Simulation summary

Formula  System  Method  Remark  net Bader charge of the reacting Si at the TS [e]
α-cristobalite SiO2(101) with 4.9 single silanols per nm²  reaction O-SiMe(OMe)2* + H2O → O-SiMe(OH)(OMe)* + MeOH (co-reactant's ligand exchange; following O-H* + SiMe(OMe)3 → O-SiMe(OMe)2* + MeOH; the grafted Si is bonded to one O of the surface), 1.63 nm² cell  r2SCAN+rVV10  charges from the smooth valence density  3.11